Simulation summary

AM05 predicts that orthorhombic Fe3CoPtNi (space group Amm2, orthorhombic) has a calculated band gap of 0.00 eV.

PBEsol predicts that the (010) surface of monoclinic Tl2Se3 (thallium(III) selenide) (space group C2/c, monoclinic) (12.6 Å thick) has a calculated band gap of 0.62 eV.

HSE06 predicts that orthorhombic V6CrOs5 (space group Immm, orthorhombic) has a calculated band gap of 0.00 eV.

HSE06 gives LuNiGa2 (space group Cmcm) a calculated band gap of 0.00 eV.

HSE06 predicts that the (110) surface of tetragonal Nb8Au (space group I4/mmm, tetragonal) (20.5 Å thick) has a calculated band gap of 0.00 eV.

EV93 predicts that a (101) film of BaCaAsF (about 8 Å thick (on the ordered crystal's own axes)) has a calculated band gap of 1.24 eV.

HSE06 gives the (001) surface of tetragonal Cu4MnTe4 (space group I-42m, tetragonal) (11.8 Å thick) a calculated band gap of 0.00 eV.

HISS gives the (100) surface of FePd2Cu (space group I4/mmm) (3.9 Å film) a calculated band gap of 0.00 eV.